First-principles data

HI on Al-terminated theta-phase CuAl₂(001) with a preadsorbed iodine density of 6.8 × 10¹⁴ atoms/cm² (1.46 nm² cell) was studied in optB88-vdW//rev-vdW-DF2 (remark: the same calculation in rev-vdW-DF2 missed its lab check on clean surfaces), where its adsorption energy (negative if bound) equals -0.31 eV.

AlF adsorbed on the Rh (100) facet was studied in rev-vdW-DF2 (remark: this method missed its lab check), where its adsorption energy (negative if bound) equals -3.61 eV and its formation energy (against Al(s), HF(g) and H2(g)) equals -3.56 eV.

Within RPBE//rev-vdW-DF2, HCl* on CsCl-structured RuSi(110), Ru/Si-terminated, precovered with 3.1 Cl nm⁻² (0.97 nm² cell) (remark: the same calculation in rev-vdW-DF2 missed its lab check on clean surfaces; an adsorbed state may be short-lived) is found to have an adsorption energy (negative if bound) of 0.28 eV and a change in adsorption energy from the clean surface (positive if weaker) of 0.10 eV.

PF₃* on Si-terminated PtSi(011) (b < a < c) at a preadsorbed Pt coverage of 12.7 nm⁻² (1.58 nm² cell) was studied in RPBE//rev-vdW-DF2 (remark: the same calculation in rev-vdW-DF2 missed its lab check on clean surfaces; the surface itself rearranges; the layer rearranges into a lower form than its reference; an adsorbed state may be short-lived; the layer has a lower arrangement that the search missed; the layer is metastable), where its adsorption energy (negative if bound) equals -0.89 eV.

Within r2SCAN+rVV10//rev-vdW-DF2, HCHO adsorbed on Ir(111) precovered with 7.8 CO per nm² (1.03 nm² cell) (remark: the same calculation in rev-vdW-DF2 missed its lab check on clean surfaces; the layer rearranges into a higher form than its reference, and a lower one may exist) is found to have an adsorption energy (negative if bound) of -0.96 eV.

Within RPBE//rev-vdW-DF2, HCOOH on Mo(321) with 6.3 preadsorbed Br atoms per nm² (1.11 nm² cell) (remark: the same calculation in rev-vdW-DF2 missed its lab check on clean surfaces) is found to have an adsorption energy (negative if bound) of 0.42 eV and a change in adsorption energy from the clean surface (positive if weaker) of 1.49 eV.

Within r2SCAN+rVV10, BCl₃ adsorbed at the bare (100) facet of TaC (coverage 0.78 per nm², intact) (remark: this method missed its lab check) is found to have an adsorption energy (negative if bound) of -2.24 eV.

Within r2SCAN+rVV10//rev-vdW-DF2, HCHO adsorbed on Ru(0001) precovered with 5.9 C2H5 per nm² (1.02 nm² cell) (remark: the same calculation in rev-vdW-DF2 missed its lab check on clean surfaces) is found to have an adsorption energy (negative if bound) of -0.93 eV and a change in adsorption energy from the clean surface (positive if weaker) of 0.68 eV.

RuCp2 adsorbed on β-Si3N4(10-10) with 4.5 NH2 and 4.5 NH per nm² (coverage 0.76 per nm², intact) was studied in rev-vdW-DF2//r2SCAN+rVV10 (remark: not checked against measurements), where its adsorption energy (negative if bound) equals -0.73 eV.

AlCl₃/Al₃Ti(110) (Al-terminated, Al precoverage 17.1 nm⁻²) (1.4 nm² cell) was studied in rev-vdW-DF2 (remark: this method missed its lab check on clean surfaces; the surface itself rearranges), where its adsorption energy (negative if bound) equals -1.25 eV and its change in adsorption energy from the clean surface (positive if weaker) equals 0.82 eV.

Within optB88-vdW//rev-vdW-DF2, NiCp(NO) adsorbed on Ni/Si-terminated NiSi(111) precovered with 5.2 Cl per nm² (1.16 nm² cell) (remark: the same calculation in rev-vdW-DF2 missed its lab check on clean surfaces; the layer rearranges into a higher form than its reference, and a lower one may exist; the search may have missed a lower arrangement of the layer) is found to have an adsorption energy (negative if bound) of -1.88 eV and a change in adsorption energy from the clean surface (positive if weaker) of 0.98 eV.

Within rev-vdW-DF2//r2SCAN+rVV10, CHF₃ adsorbed on α-cristobalite SiO₂(101) with 4.9 F per nm² (coverage 0.61 per nm², intact) (remark: not checked against measurements) is found to have an adsorption energy (negative if bound) of -0.20 eV.